Calculated properties

According to r2SCAN, PaPuP2 (space group R-3m, no. 166) has an ε′(633 nm) of 3.2 and an imaginary part of the dielectric function at 633 nm of 14.
At the r2SCAN level, Zr9Mo4Ru (space group P6_3/mmc, no. 194) shows an ε′(633 nm) of -5.1 and an imaginary part of the dielectric function at 633 nm of 29.